First-principles data

r2SCAN + transition-state theory with r2SCAN vibrations run on Al2 Lu1 (#227), 0.2 at.% excess Al (remark: this method missed its lab check on diffusion in compounds; a lower path may exist) finished: Ea of the formula-unit net-transport diffusivity (not tracer) at 300 °C = 2.32 eV, common logarithm of the net-transport formula-unit diffusivity (not a tracer diffusivity) in cm²/s at 100 °C = -36.4, common logarithm of the net-transport formula-unit diffusivity (not a tracer diffusivity) in cm²/s at 300 °C = -25.7, common logarithm of the net-transport formula-unit diffusivity (not a tracer diffusivity) in cm²/s at 400 °C = -22.5, pre-exponential factor of the net-transport (non-tracer) diffusion coefficient of whole formula units = 5e-06 cm²/s, formula-unit diffusion activation volume for net mass transport, not tracer diffusion = 1.14 atomic volumes
r2SCAN+rVV10 run on tetragonal P42/nmc ZrO2 with Ca substituting 6.25% of the cation sites and charge-compensating vacancies on 3.12% of the O sites, clamped to the polar phase's (111) plane at -2% biaxial strain, in its own lowest orientation, one quasi-random Zr30Ca2O62 cell (remark: the tetragonal cell is distorted, and is tetragonal only on average) finished: Born effective charge Z* of Ca (average) = 2.51 e, Born effective charge Z* of Zr (average) = 5.38 e, Born effective charge Z* of O (average) = -2.69 e